Calculated properties

DFT-LDA predicts that As incorporated on the S sublattice (As(S)) in Rh₂PtS₄ (space group I4₁/amd) (site fraction 1/16) (remark: doubtful: it includes the strain energy of another functional's geometry) has a substitution energy of 1.05 eV.

PET-OMat-S (machine-learned potential) gives Ge incorporated on the Si sublattice (Ge(Si)) (next to 6 Co, 1 Fe and 6 Si) in Co₃FeSi₄ (space group R3) (site fraction 1/16) a substitution energy of 1.00 eV.

hybrid DFT (HSE06) gives Rb incorporated on the Cs sublattice (Rb(Cs)) in cubic caesium potassium antimonide (site fraction 1/8) a substitution energy of 0.05 eV.

DFT (r2SCAN) gives Cl substituting for Br (next to 1 Pd) in Cs2PdHgBr6 (space group I4/mmm) (1 in 24) a substitution energy of -0.23 eV.

SevenNet-0+D3(BJ) (machine-learned potential) predicts that Ir incorporated on the Ti sublattice (Ir(Ti)) in TiS₃ (titanium trisulphide) (space group P2₁/m) (site fraction 1/8) has a substitution energy of 3.90 eV.

MACE-MPA-0 (machine-learned potential) gives O incorporated on the P sublattice (O(P)) (site 3 of 3) in In₄P₂AsSb (space group Pmm2) (site fraction 1/8) a substitution energy of -1.35 eV.

r2SCAN+D3(BJ) gives P incorporated on the S sublattice (P(S)) in GaAg₂CaS₄ (space group I4̄2m) (site fraction 1/16) (remark: doubtful: it includes the strain energy of another functional's geometry) a substitution energy of 1.95 eV.

MACE-MPA-0 (machine-learned potential) gives Mn incorporated on the Si sublattice (Mn(Si)) in PtHfSi (space group Pnma) (site fraction 1/8) a substitution energy of 1.95 eV.

PET-OMAD-S (machine-learned potential) predicts that Al substituting for Ga (site 6 of 8) in Ga8P7As (space group P3m1) (1 in 24) has a substitution energy of -0.29 eV.

DFT (PBEsol) predicts that Te incorporated on the B sublattice (Te(B)) (site 2 of 3) in omega-tungsten diboride (site fraction 1/32) has a substitution energy of 10.37 eV.

DFT (PBEsol) predicts that Y incorporated on the Ti sublattice (Y(Ti)) in geikielite (magnesium titanium trioxide) (site fraction 1/8) has a substitution energy of 2.67 eV.

DFT (PBEsol) gives Sb incorporated on the Ti sublattice (Sb(Ti)) in AgTi₂ (space group I4/mmm) (site fraction 1/18) a substitution energy of -0.56 eV.

r2SCAN+D3(BJ) gives Cu substituting for Sn in Sr3Sn2O7 (space group Cmcm) (1 in 4) (remark: doubtful: the cell's symmetry or starting geometry may have kept it from a lower structure) a substitution energy of 5.59 eV.

DFT (r2SCAN) predicts that P incorporated on the O sublattice (P(O)) (4-fold site) in LuTaO₄ (lutetium orthotantalate) (space group P2/c) (site fraction 1/16) has a substitution energy of 7.79 eV.

DFT (r2SCAN) predicts that Si incorporated on the Sb sublattice (Si(Sb)) (site 2 of 3) in Ga₆P₂AsSb₃ (space group P3m1) (site fraction 1/9) (remark: doubtful) has a substitution energy of 0.38 eV.

DFT-LDA predicts that Te incorporated on the Cl sublattice (Te(Cl)) in Ag₂ClF₂ (space group Fddd) (site fraction 1/6) (remark: doubtful: it includes the strain energy of another functional's geometry) has a substitution energy of 0.90 eV.

DFT-LDA predicts that Rb incorporated on the Cs sublattice (Rb(Cs)) (site 2 of 2) in Cs₃As₂Cl₉ (space group P3̄m1) (site fraction 1/6) (remark: doubtful: it includes the strain energy of another functional's geometry) has a substitution energy of 0.31 eV.

MACE-MPA-0 (machine-learned potential) gives Hf incorporated on the Zn sublattice (Hf(Zn)) (site 2 of 2) in 4H-zinc monosulfide (site fraction 1/16) a substitution energy of -0.09 eV.

MACE-MPA-0 (machine-learned potential) predicts that S incorporated on the O sublattice (S(O)) (next to 2 Si) in K2NiF4-type calcium orthosilicate (site fraction 1/20) has a substitution energy of 6.44 eV.

SevenNet-0 (machine-learned potential) predicts that Ir incorporated on the Ru sublattice (Ir(Ru)) in Rh₂RuTa (space group P4/mmm) (site fraction 1/8) has a substitution energy of -0.78 eV.

optB88-vdW gives Sc incorporated on the Lu sublattice (Sc(Lu)) in InCuLu (space group P31m) (site fraction 1/9) (remark: doubtful: it includes the strain energy of another functional's geometry) a substitution energy of 0.06 eV.

r2SCAN+rVV10 predicts that Cl incorporated on the O sublattice (Cl(O)) (site 1 of 4) in mullite-type Fe₄Bi₂O₉ (site fraction 1/18) (remark: not the ground state; doubtful: it includes the strain energy of another functional's geometry) has a substitution energy of 0.96 eV.

DFT (r2SCAN) gives Sb substituting for Te (site 3 of 3) in HfSnS2Te2 (space group Cm) (1 in 12) a substitution energy of 1.02 eV.

r2SCAN+D3(BJ) predicts that Ge incorporated on the Al sublattice (Ge(Al)) in AlZn₃ (space group I4/mmm) (site fraction 1/8) has a substitution energy of 0.49 eV.

DFT (r2SCAN) predicts that Ag incorporated on the Pt sublattice (Ag(Pt)) (next to 2 Al, 4 Pt, 4 Sc and 1 Si) in AlPt₄Sc₂Si (space group Amm2) (site fraction 1/24) has a substitution energy of 1.72 eV.

DFT (r2SCAN) predicts that As incorporated on the Ge sublattice (As(Ge)) (site 3 of 3) in ordered Ge₀.₇₅Si₀.₂₅ (space group Pmc2₁) (site fraction 1/24) has a substitution energy of 0.57 eV.

r2SCAN+rVV10+SOC predicts that Hg substituting for Au in Mg2PdAu4Zn (space group P4/mmm) (1 in 16) (remark: doubtful: it includes the strain energy of another functional's geometry) has a substitution energy of 0.42 eV.

PET-MAD-S 1.6 (machine-learned potential) gives Bi incorporated on the Se sublattice (Bi(Se)) (next to 3 Ti) in MoTiSe₂Te₂ (space group P3m1) (site fraction 1/8) (remark: doubtful: it includes the strain energy of another functional's geometry) a substitution energy of 2.39 eV.

PET-OMat-S (machine-learned potential) predicts that Au incorporated on the Ni sublattice (Au(Ni)) (site 1 of 3) in CuNi₃ (space group Pmm2) (site fraction 1/24) has a substitution energy of 0.31 eV.

hybrid DFT (HSE06) predicts that Li substituting for Pb (site 4 of 7) in Pb7S3SeTe3 (space group Cm) (1 in 21) (remark: doubtful: it includes the strain energy of another functional's geometry) has a substitution energy of -0.34 eV.

hybrid DFT (HSE06) predicts that Co incorporated on the Fe sublattice (Co(Fe)) in FeGe₂ (iron digermanide) (space group I4/mcm) (site fraction 1/8) (remark: doubtful) has a substitution energy of -0.35 eV.

hybrid DFT (HSE06) gives Mg substituting for Ti in TiNb4WC4 (space group P-1) (1 in 4) (remark: doubtful: the cell isn't fully relaxed) a substitution energy of 3.14 eV.